Simulation summary

BaSi2O2N2 [Pbcn], self-trapped electron by r2SCAN meta-GGA (remark: no self-trapped carrier was found) => energy gain of the trapped state over the delocalized state 0.00 eV
barium zincate [P3₁21], small electron polaron by r2SCAN meta-GGA (remark: no self-trapped carrier was found) => energy gain of the trapped state over the delocalized state 0.00 eV
SrZn2As2 [P-3m1], self-trapped electron by r2SCAN meta-GGA (remark: no self-trapped carrier was found) => energy gain of the trapped state over the delocalized state 0.00 eV
YWN3 [C2/c], self-trapped electron by r2SCAN meta-GGA (remark: no self-trapped carrier was found) => energy gain of the trapped state over the delocalized state 0.00 eV